DFT results

| compound | symmetry | case | method | remark | result |
|---|---|---|---|---|---|
| CsLiMoO4 | P63 | - | DFT-PBEsol | doubtful | CBM effective mass 5.59 m₀ |
| tetragonal intermetallic MnPt₉Sn₂ | P4/mmm, no. 123 | neutral platinum vacancy (V_{Pt}) (site 1 of 4), supercell size: 24 atoms, reference: pure elements | DFT-PBEsol | - | ΔE_f 2.21 eV |